Calculated properties

| Compound | Theory | Theoretical E_g [eV] | lab value |
|---|---|---|---|
| face-centered cubic elemental barium | r²SCAN | 0.00 | Ba (bcc, Im-3m): band gap 0 eV (a metal, no gap) |